First-principles data

gaseous Fe(acac), name: (acetylacetonato)iron
functional: ωB97M-V//ωB97X-D3(BJ)
remark: a ground state's spin is unsure
Fe 4s character of the vertically ionized orbital: 75 %
O 2s character of the vertically ionized orbital: 4 %
O 2p character of the vertically ionized orbital: 4 %
ionized-orbital character not attributable to occupied free-atom shells (vertical ionization): 15 %
root-mean-square orbital radius r_rms of the electron removed by vertical ionization: 1.7 Å